PBE0 gives Cd2Zn2Se3Te in C2, #5 a volume per atom of 27.3 Å³/atom.
MACE-MPA-0 (machine-learned potential) predicts that La2H2Te2SeS in Pm, #6 has a θD from elastic constants of 179.6 K.
r2SCAN gives Ti3WAl2 in P4/mmm, #123 a lattice constant a of 3.235 Å, a c-axis lattice parameter of 9.232 Å, a mass density of 6.556 g/cm3 and a ⟨dNN⟩ of 2.742 Å.
AM05 predicts that Pb2Mg2S3Se in R-3m, #166 (remark: doubtful: it includes the strain energy of another functional's geometry) has an E_form of -0.87 eV atom⁻¹.
PBEsol gives Co4GeSi in P4/mmm, #123 (on the lattice of Pt4GeSi) an average DOS within approximately ±0.2 eV of the Fermi level of 1.853 states/eV per atom, a spin polarization around the Fermi energy of -75.90 % and a maximum atom-resolved spin moment of 0.919 Bohr magnetons.
r2SCAN gives Eu2BiSb2 in Immm, #71 an average DOS within approximately ±0.2 eV of the Fermi level of 1.227 states/eV per atom, a spin polarization around the Fermi energy of 74.53 %, a GH of 24.95 GPa, an E_Hill of 63.07 GPa, a maximum atom-resolved spin moment of 6.870 Bohr magnetons and a νH of 0.264.
HSE06 gives Ta2PtPd in Amm2 (on the lattice of Zr2PtPd) an average DOS within approximately ±0.2 eV of the Fermi level of 0.815 states/eV per atom and an average Fermi velocity of 2.987 10⁵ m/s.
r2SCAN gives Cu3PS4 (copper thiophosphate) in Pmn21, #31 (+0.8% biaxial strain in the (001) plane) a strain energy Es of 1.174 meV atom⁻¹ and a mean in-plane stress σ∥ (positive = tensile) of 1.353 GPa.